Simulation summary

Calculations on NiCoPd [P-6m2] with MACE-MPA-0 (machine-learned potential) yield a K_0 of 171 GPa.
With PET-OMat-S (machine-learned potential), we obtain for Cd2HgSeTe2 [I-4m2] an elastic stiffness c44 of 20.53 GPa, a Voigt-Reuss-Hill Poisson ratio ν_VRH of 0.329, a polycrystalline longitudinal sound velocity of 3.021 km s⁻¹, a transverse sound velocity v_t of the polycrystalline aggregate of 1.526 km s⁻¹ and a Debye temperature Θ_D from the average sound velocity of 156.7 K.
With LDA, we obtain for ordered Ge0.2Si0.8C [R3m] (pressurized to 1.5 GPa) a volume of 11 Å3/atom.
Calculations on Ge2In2STe4 [Cm] with SCAN (remark: doubtful: the gap is so narrow that the bands may be crossed or inverted) yield a computed direct band gap of 0.572 eV.
Calculations on FeMgF4 [Cmmm] with PBE (remark: without LO-TO splitting) yield a highest-frequency Γ mode without LO–TO splitting of 479 cm⁻¹.
With PBE, we obtain for AlIn2As2Sb [P3m1] a volume of 30 Å3/atom.
With r2SCAN, we obtain for CuAl2 [P-3m1] ((0001) in-plane biaxial strain of +1%) an average DOS within approximately ±0.2 eV of the Fermi level of 0.218 states/eV per atom, an average band velocity magnitude at E_F of 10.67 10⁵ m/s and a half-trace of the in-plane stress tensor (compression negative) of 2.053 GPa.
With r2SCAN, we obtain for a 2D form of ordered InSe0.75S0.25 (biaxial in-plane strain ε = +0.8%) an energy difference ΔE with respect to the unstrained lattice of 0.985 meV/atom and an average in-plane stress σ_2D (+ tensile, − compressive) of 0.605 N/m.
With PBE+D3(BJ), we obtain for ordered SnS1.75Se0.25 [P3m1] (uniaxial strain ∥ [0001]: +3%) an average transverse strain of -0.199 %.
With SevenNet-l3i5+D3(BJ) (machine-learned potential), we obtain for Bi5SbSe4Te5 [Cm] a lowest optical-branch frequency at the BZ center (negative for an imaginary mode) of 30.47 cm⁻¹.
With GFN1-xTB (tight binding), we obtain for CoNiSi4 [R-3m] (-2.4% biaxial strain in the (0001) plane) (remark: doubtful: it relaxed to a cell whose proportions differ from the given one's by over 8%) a volume of 15 Å3/atom.
Calculations on a 2D form of SnZrS4 with PBE (remark: doubtful: the gap is so narrow that the bands may be inverted) yield a hole effective mass (harmonic mean over directions) of 0.342 m₀.